Computed values

MgB2ZrO6 (space group R-3) | PBEsol | formation energy -2.89 eV atom⁻¹
half-Heusler ScNiSb | LDA | bulk modulus B 125 GPa